Computed values

r2SCAN+rVV10 gives C4H10I3NZr (P-1) an E(VB) − E(VB−1) of 0.24 eV.
r2SCAN+rVV10 gives C8H12O2 (P21) an E(VB) − E(VB−1) of 0.00 eV.
r²SCAN gives BaMgO2 (P4/nmm) an E(VB) − E(VB−1) of 0.00 eV.
r²SCAN predicts that TmMo2O7F (P2/c) has an E(VB) − E(VB−1) of 0.00 eV.
r²SCAN predicts that LiNbO3 (R3m) has an E(VB) − E(VB−1) of 0.24 eV.
r²SCAN gives BaSn2O3 (Pnn2) an E(VB) − E(VB−1) of 0.61 eV.
r2SCAN+rVV10 predicts that K7O2I2Br (I4/mmm) has an E(VB) − E(VB−1) of 0.00 eV.
r2SCAN+rVV10 gives S4Br2O15 (P1) an E(VB) − E(VB−1) of 0.18 eV.
r2SCAN+rVV10 gives CsNdHgTe3 (Cmcm) an E(VB) − E(VB−1) of 0.09 eV.
r²SCAN predicts that Rb2W2O7 (P21/c) has an E(VB) − E(VB−1) of 0.00 eV.
r²SCAN predicts that CaPdF4 (I4/mcm) has an E(VB) − E(VB−1) of 0.00 eV.
r2SCAN+rVV10 predicts that Cd2PbSb2 (P-3m1) has an E(VB) − E(VB−1) of 0.06 eV.